Simulation summary

Formula & Case & Method & Remark & Initial-state O 1s core-level shift (CLS) from the mean O binding energy in the defect-free film [eV] & Initial-state O 1s core-level binding energy shift relative to the same atom in the defect-free structure [eV] \\
\hline
low-density a-InGaZnO$_{4}$ (ρ = 5.53 g/cm³) & O atom (neighbours Ga at 1.88 Å (which has 4 O), In at 2.12 Å (5 O), In at 2.18 Å (5 O); 2.89 Å from the defect) at an O vacancy (charge +2; the missing O was bonded to 3 In; nearest metals In at 2.3 Å, In at 2.4 Å, In at 3.0 Å, Ga at 3.5 Å and In at 3.6 Å) & r2SCAN meta-GGA & not checked against measurements; a learned potential made the glass; includes a lasting rearrangement of the glass; without the cell's charged background, about 0.2 eV higher per unit of positive charge; with the core hole its sign may differ & 0.05 & 0.83 \\
a-InGaZnO (In:Ga:Zn = 1:3:6) & O atom (bonded to 1 Ga and 3 Zn; 3.05 Å from the defect) at interstitial H (charge -1; as H on metal; nearest metals Ga at 1.6 Å, In at 2.4 Å, Zn at 2.9 Å, Ga at 2.9 Å and Ga at 3.0 Å) & r2SCAN meta-GGA & not checked against measurements; a learned potential made the glass; usually not the lowest form at this charge; without the cell's charged background, about 0.2 eV higher per unit of positive charge; with the core hole its sign may differ & 0.37 & 0.01 \\
a-InGaZnO (In:Ga:Zn = 1:2:1) & O atom (bonded to 1 Ga and 2 Zn; 3.42 Å from the defect) at an O vacancy holding two H (charge +2; as one H on metal and a hydroxyl; the missing O was bonded to 1 Ga and 3 Zn; nearest metals Zn at 1.8 Å, Zn at 1.9 Å, Zn at 2.1 Å, Ga at 2.4 Å and In at 3.4 Å) & r2SCAN meta-GGA & not checked against measurements; a learned potential made the glass; without the cell's charged background, about 0.2 eV higher per unit of positive charge; with the core hole its sign may differ & -0.60 & 0.04 \\
non-crystalline In$_{2}$O$_{3}$ & O atom (bonded to 4 In; 2.82 Å from the defect) at an O vacancy holding two H (charge 0; as two H on metals; the missing O was bonded to 4 In; nearest metals In at 2.0 Å, In at 2.2 Å, In at 2.3 Å, In at 2.6 Å and In at 3.7 Å) & r2SCAN meta-GGA & not checked against measurements; a learned potential made the glass; with the core hole its sign may differ & 0.29 & 0.08 \\